Crystal	Space group	Case	Functional	Remark	Result
amorphous GaZnO_x (Ga/Zn = 2/1)	-	Ga atom (bonded to 4 O at 1.83 to 1.84 Å), defect-free, melt-quenched sample 8	LAK on r2SCAN geometries	such values missed their lab check; a learned potential made the glass	⁷¹Ga QCC (C_Q) -5.3 MHz
InSb (F-43m) with Cd replacing 3.12% of the In atoms (4.5×10²⁰ cm⁻³)	-	non-SOC calculation, ordered array of charge-neutral dopants, undoped r2SCAN+rVV10 cell parameters	HSE06 on r2SCAN geometries	not checked against measurements	rigid-band Fermi energy measured downward from the valence band edge of the dopant-free host at matched hole density 0.203 eV; Fermi-level DOS of the undoped crystal in the rigid-band approximation (RBA) at the same hole density p 3.5e+21 per eV per cm³
ScF3(100) at its fivefold site	-	reaction Sc(dmae)* + 2 F* → Sc vacancy + ScF2(dmae)(g) (dmae = 2-dimethylaminoethoxide) at a top Sc atom (originally bonded to 5 F), 1.62 nm² cell	ωB97M-V//r2SCAN+rVV10	not checked against measurements; includes a rearrangement of the surface; the vacancy's form may be peculiar to r2SCAN+rVV10	desorption energy of the etching product 5.84 eV
2H-MoTe2 (P63/mmc) with 6.25% of the Te atoms replaced by Br (1.6×10²¹ cm⁻³)	-	layered bulk, q = 0 dopants in a periodic supercell, cell fixed at the host r2SCAN+rVV10 lattice, dopant site m, spin-orbit coupling not included	HSE06 on r2SCAN+rVV10 geometries	not checked against measurements; another form is close in energy, and other methods may prefer it	energy of the conduction valley at K relative to the band edge in the undoped host 0.175 eV; depth of the valence valley at K below the valence band edge in the undoped host 0.054 eV; change on doping of the energy by which the K valence valley sits below E_V -0.027 eV
amorphous 10:1:1 indium-gallium-zinc oxide	-	In atom (with a share of the trapped electrons; neighbours O at 2.12, 2.12 and 2.14 Å; nearest metal Ga at 2.69 Å; 2.64 Å from the defect) at interstitial H (charge -1; as a hydroxyl; nearest metals In at 2.6 Å, In at 2.6 Å, In at 2.8 Å, In at 2.9 Å and Zn at 2.9 Å)	LAK on r2SCAN geometries	such values missed their lab check, which had only other elements; a learned potential made the glass; metals trap two of the electrons, and in HSE06 such forms are almost never as stable as charge +1; includes a lasting rearrangement of the glass	nuclear quadrupole interaction constant C_Q(¹¹⁵In) 254 MHz; η_Q 0.74
aqueous Sc-N scission with HF2⁻ as the etching species (Sc(OH)F(H2O)-NHSc(OH)2(H2O) cluster for ScN)	-	extra explicit waters: 3, etchant: 1 M, path: new group binds to the metal first	LC-ωPBE-D3(BJ)/SMD//B3LYP-D4	this method missed its lab check; the change with temperature is unreliable; the metal has fewer neighbors than in many solids, so may react far more easily than its film; the metal may hold too few waters; ωB97M-V's barriers on metals are below measured ones; forms with a further bridge, which can be much lower, were left out	base-10 logarithm of the per-bond Eyring rate in s⁻¹ at 80 °C and an etchant concentration of 1 mol L⁻¹ 5.5
BP	F-43m	Ga on P's site at the P core of the 30° Shockley partial, Burgers vector 1/6⟨112⟩, line along ⟨110⟩, glide plane (111), core structure: glide set, with its core atoms paired along the line, one defect per 12.8 Å of line	HSE06 on r2SCAN geometries	the same calculation in r2SCAN missed its lab check in Si; includes the potential of a charged line, which depends on the cell	segregation energy from the bulk (charge state -1) to the dislocation core (charge state -2), Fermi level at mid-gap, sign chosen so that positive means attraction 1.65 eV; dislocation binding energy of the defect with charge -1, positive if attractive 1.50 eV; dislocation binding energy of the defect with charge -2, positive if attractive 1.97 eV
reaction Si2H6* → SiH3SiH2* + H* on Si-terminated Mo3Si(110) precovered with 3.7 N(CH3)2 per nm²	-	surface cell area 1.35 nm²	RPBE//rev-vdW-DF2	not checked against measurements; the layer rearranges into a higher form than its reference, and a lower one may exist; an adsorbate has partly split; an adsorbed state may be short-lived; the search may have missed a lower arrangement of the layer	Δ_rE for separately adsorbed species -0.24 eV
a-SiOₓ (x = 1.75, Si40O70 model)	-	reaction Si-Si + NH3 → Si-NH2 + H-Si of one molecule with one Si-Si bond, cleaving one typical 2.32 Å bond, attacked Si center with 3 O and 1 Si ligands, leaving Si with 2 O and 2 Si, angles to the bond at the leaving atom 106°, 106° and 117°	r2SCAN+rVV10	the glass is a bond-switching model; other bonds change too	zero-point contribution to the precursor-state energy (referenced to the gas-phase molecule and pristine glass) 0.17 eV; ZPE(products) − ZPE(free reactant molecule) − ZPE(empty glass) 0.08 eV
bare Al(111) substrate	-	ordered monolayer of the phosphonic acid C2H7O3P (R-PO(OH)2 → RPO3H* + ½ H2, R = ethyl), areal density 4.84 nm⁻², 1-molecule supercell	r2SCAN+rVV10 on rev-vdW-DF2 geometries	not checked against measurements	substrate work function before coating 4.20 eV
fluorinated rutile SnO2(110), with 9.3 F per nm²	-	top Sn atom (originally bonded to 5 O and 1 F) carrying 4 C2H5 (the surface has 4 F fewer), 1.29 nm² cell	r2SCAN+rVV10	a state may be metastable; sensitive to the slab's thickness	atomic charge of Sn from Bader analysis 1.54 e; sum of the Bader charges of the ligands -1.34 e; Sn atom outward displacement 3.90 Å; number of remaining Sn–surface bonds 0
H-capped Si0.5Ge0.5(100)-(2×1) surface (one H per dimer atom) to which 6.5 O per nm² have been added	-	recoil ejection of SiO from the surface, collective outward surface-normal recoil of 17.73 eV on SiO with its co-shared ligands, 1 Si-Ge, 2 Si-O and 1 O-Si substrate bonds, Si 2.45 Å below the highest atom, 1.22 nm² cell, 0 K, one trajectory	r2SCAN molecular dynamics	-	highest force resisting detachment of SiO from the surface 8.85 eV/Å; upward displacement of the SiO at maximum restoring force 0.79 Å; ejection angle from the surface normal as the SiO clears the surface 30 degrees; translational kinetic energy of SiO parallel to the surface at the moment of escape 0.38 eV; kinetic energy of the SiO group about its centre of mass as it comes free 0.80 eV; lattice kinetic energy as the departing SiO clears the slab 3.73 eV
ZrN	Fm-3m	in compression along [111], other stresses relaxed	r²SCAN	-	compressive true stress σ_true at 0.8% compressive strain 2.61 GPa; compressive true stress σ_true at 2% compressive strain 6.55 GPa; compressive true stress σ_true at 4% compressive strain 13.3 GPa; compressive true stress σ_true at 6% compressive strain 20.7 GPa; compressive true stress σ_true at 8% compressive strain 28.1 GPa; compressive true stress σ_true at 10% compressive strain 35.0 GPa
monoclinic ZrO2	P21/c	Si on Zr's site next to Ti on Zr's site, charge -1, spin 1/2, about C1 symmetry, nucleus: O with 1 Ti at 2.12 Å and 3 Zr at 2.14 to 2.26 Å, 2.12 Å from the atom with the most spin	DD-PBE0 on HSE06 geometries	-	¹⁷O hyperfine coupling (A_xx + A_yy + A_zz)/3 2.61 MHz; ¹⁷O dipolar hyperfine coupling T (A∥ = a_iso + 2T) -2.23 MHz; nuclear quadrupole coupling constant of ¹⁷O -0.82 MHz; Voronoi atomic spin population ρ 0.016 electrons
thermal ALD of Ni2Al3 on Al-terminated Ni2Al3(10-11) from Ni(acac)2, then Al(N(CH3)2)3, then H2	-	doses: 10 Pa for 2 s then 100 Pa for 10 s then 100 Pa for 10 s, with 5 s purges, acac: acetylacetonate	a mean-field microkinetic model on rev-vdW-DF2 (worse than guessing on published processes)	this model missed its lab check; the precursor already loosens a ligand as it lands; the model has no sink for the precursor's carbon, so any that stays limits growth; saturation is unsure, as dense layers rebuild the surface; no growth of Ni2Al3, with solid C favoured; that may be false, as this functional puts deposition too far uphill; the co-reactant alone keeps depositing its own metal	net per-cycle Al growth at 400 °C 0.97 atoms/nm²; net per-cycle Ni growth at 400 °C 0.00 atoms/nm²
surface-hydroxylated (0001) α-Al2O3 (areal density of bridging OH = 15.3 nm⁻²)	-	N atom (bonded to 3 C and Al) of intact adsorbed AlH3(NEtMe2), adsorbed at an areal density of 0.73/nm²	PBEsol ΔSCF on r2SCAN+rVV10 geometries	not checked against measurements	core-level N 1s binding-energy shift (relative to N bonded to 3 C and Al in gaseous AlH3(NEtMe2)) -1.61 eV
amorphous GaZnO_x (Ga/Zn = 5/1)	-	Ga atom (bonded to 4 O; 2.90 Å from the defect) at interstitial H (charge +1; as a hydroxyl; nearest metals Ga at 2.3 Å, Ga at 2.4 Å, Ga at 2.7 Å, Ga at 2.9 Å and Ga at 3.1 Å)	r²SCAN	not checked against measurements; a learned potential made the glass; without the cell's charged background, about 0.2 eV higher per unit of positive charge; with the core hole its sign may differ	initial-state Ga 1s core-level shift (CLS) from the mean Ga binding energy in the defect-free film 0.24 eV; Ga 1s binding energy shift in the initial-state approximation, relative to the same atom without the defect 0.10 eV
bare RuO2(110)	-	ordered monolayer of the sulfonic acid C4H10O3S (R-SO3H → RSO3* + H*, R = butyl, H* on a surface anion)	BEEF-vdW on rev-vdW-DF2 geometries	not checked against measurements; r2SCAN+rVV10's magnetism here may be an artefact; a small difference, which magnifies errors; at one density or more, without spin, though the layer may be magnetic	energy change per molecule added on taking the packing density from 2.55 to 3.40 per nm² (negative if energy is released) -0.8 eV
pristine tetragonal W2N (001), isostructural with β-Mo2N	-	ordered monolayer of the thiol C8H18S (R-SH → RS* + ½ H2, R = octyl), areal density 5.46 nm⁻², 1-molecule supercell	r2SCAN+rVV10 on rev-vdW-DF2 geometries	not checked against measurements	substrate work function before coating 3.92 eV
NH-terminated TiN(111) (1 ML of NH on the sites of the next N layer)	-	surface Ti atom (bonded to 3 N, and to 2 O of the adsorbate; 0.8 Å above the adsorbate-free surface's top heavy atom) beside intact adsorbed O2, adsorbed at an areal density of 1.08/nm²	r2SCAN ΔSCF on r2SCAN+rVV10 geometries	its lab check passed, but had no case like this; an idealized termination; a bond of the surface opens	E_B(Ti 2p3/2) − E_B(substrate Ti 2p3/2) 0.95 eV; Ti 2p3/2 XPS shift due to initial-state effects, measured from the substrate's own peak -0.29 eV; Ti 2p3/2 final-state shift vs. the substrate line 1.24 eV
bare rutile GeO2(110)	-	ordered monolayer of the amine C12H27N (R-NH2 → RNH2*, R = dodecyl)	rev-vdW-DF2	not checked against measurements; sensitive to the slab's thickness; a small difference, which magnifies errors; at one density or more, not every molecule is bonded to the surface	energy change per molecule added on taking the packing density from 3.74 to 4.20 per nm² (negative if energy is released) -1.3 eV
adsorbate-free Rh(111)	-	band of the bend of CH bonded to two C and Rh (the 5th highest in wavenumber of 6 such; 2 modes per cell) at the reacting site after the step RuCp2 → Ru(C5H5)* + C5H5*, cell area 1.0 nm²	rev-vdW-DF2	such values missed their lab check in r2SCAN+rVV10; the product may have lower forms	intensity-weighted band centre (harmonic) 865 cm-1
Si(100)-(2×1), with one F on each dimer atom	-	C atom (in C9H17N2Zr; bonded to H, 2 C and Zr; one of 5 alike) of reacted ZrCp(NMe2)3 (split into C9H17FN2Zr (with F from the slab, on F) and C2H6N (on Si)), coverage 0.85 per nm²	HSE06 ΔSCF on r2SCAN+rVV10 geometries	not checked against measurements; other products may be lower	core-level C 1s binding-energy shift relative to C bonded to H, 2 C and Zr in gaseous ZrCp(NMe2)3 0.34 eV
gaseous ZnCl(NiPr2)	-	name: chloro(diisopropylamido)zinc	G0W0@ωB97X-D3(BJ)//ωB97X-D3(BJ)	-	binding energy of occupied level 1 counted down from the HOMO, degenerate levels counted once 8.0 eV